DFT results

| formula | space group | theory | result |
|---|---|---|---|
| V-Al compound VAl5 | R-3c | PW91 | computed band gap E_g 0.00 eV |
| lithium vanadium oxide (Li2V4O11) | C2/m | PBE+U | E_form -2.34 eV per atom |